Q: What does harmonic transition-state theory on rev-vdW-DF2 give for the reaction Ru(PhEt)(chd)* → Ru(cyclo[C(CH2CH2)CHCHCHCHCH])(chd)* + H* on Ru(10-15) precovered with 5.9 O per nm² (1.69 nm² cell, PhEt: ethylbenzene, chd: 1,3-cyclohexadiene) (remark: this method missed its lab check on clean surfaces' barriers; the layer rearranges into a higher form than its reference, and a lower one may exist; the search may have missed a lower arrangement of the layer; may be too fast, as any rise to the separated fragments isn't counted)?
A: The log10 of the reaction probability per collision from the gas (300 °C, if the layer doesn't block it) is 0.0.

Q: What does harmonic transition-state theory on RPBE//rev-vdW-DF2 give for the reaction N2H4* → 2 NH2* on Mo(321) precovered with 1.2 C6H6 per nm² (1.67 nm² cell) (remark: any barrier to entering the layer is left out; no saddle was found on the path)?
A: The log10 of the reaction probability per collision from the gas (300 °C, if the layer doesn't block it) is 0.0.

Task: estimate the harmonic transition-state theory on optB88-vdW//rev-vdW-DF2 result for the dissociation of adsorbed Ir(CH2CHCH2)(CO)3 into adsorbed Ir(CH2CHCH)(CO)3 and H on O-precovered Ir(211) (7.7 O atoms per nm²) (in-plane cell area 1.82 nm²) (remark: the same calculation in rev-vdW-DF2 missed its lab check on clean surfaces' barriers; a lower path, on which other bonds change too, may exist; the path may rise further; only an estimate, as no saddle converged; may be too fast, as any rise to the separated fragments isn't counted).
Answer: log10 of the reaction probability per collision from the gas (300 °C, if the layer doesn't block it) 0.0